DFT results

| Formula | Symmetry | Method | avg. Fermi velocity v_F [10⁵ m/s] | Maximum site-projected spin moment [Bohr magnetons] |
|---|---|---|---|---|
| CsCeO2 | P4/mmm | PBE | 0.933 | 0.463 |